{"formula": "MnPdGa2", "sg": "P4/mmm", "case": "(110) surface, 3.9 Å film", "xc": "DFT (PBEsol)", "net magnetic moment μ [μB per atom]": 0.81}
{"formula": "KSmS₂", "sg": "R3̄m, No. 166", "case": "(112̄0) facet, film thickness 6.2 Å", "xc": "HSE06 hybrid DFT", "net magnetic moment μ [μB per atom]": 1.25}
{"formula": "Fe₈Sn", "sg": "I4/mmm, No. 139", "case": "(001) facet, film thickness 7.1 Å", "xc": "DFT (PBEsol)", "net magnetic moment μ [μB per atom]": 2.20}
{"formula": "NaFeH₃", "sg": "P6₃/mmc, No. 194", "case": "(112̄0) facet, film thickness 7.5 Å", "xc": "r2SCAN meta-GGA", "net magnetic moment μ [μB per atom]": 0.37}
{"formula": "BaMo₂F₈", "sg": "Immm, No. 71", "case": "(010) facet, film thickness 12.5 Å", "xc": "DFT (PBEsol)", "remark": "not the ground state", "net magnetic moment μ [μB per atom]": 0.55}
{"formula": "Hf₃Zr₂MnGaSb₂", "sg": "Amm2, No. 38", "xc": "vdW-DF2", "net magnetic moment μ [μB per atom]": 0.35}
{"formula": "InCrO3", "sg": "Pnma", "case": "(001) surface, 7.7 Å film", "xc": "DFT (PBEsol)", "remark": "not the ground state; doubtful: the k-mesh, or the interpolation on it, may be too coarse", "net magnetic moment μ [μB per atom]": 0.59}
{"formula": "BaMnRuP₂", "sg": "I4̄m2, No. 119", "case": "(100) facet, film thickness 7.8 Å", "xc": "rMS-RPBEl", "net magnetic moment μ [μB per atom]": 0.54}